Simulation summary

r²SCAN run on InGaZnO4 in a low-density amorphous state at 5.53 g/cm³, 24 Ga atoms, defect-free, melt-quenched sample 3 (remark: not checked against measurements; a learned potential made the glass) finished: mean initial-state Ga 1s BE shift of the 19 atoms with 4 O nearest neighbors (vs. the overall Ga mean) = -0.04 eV, mean initial-state Ga 1s BE shift of the 5 atoms with 5 O nearest neighbors (vs. the overall Ga mean) = 0.14 eV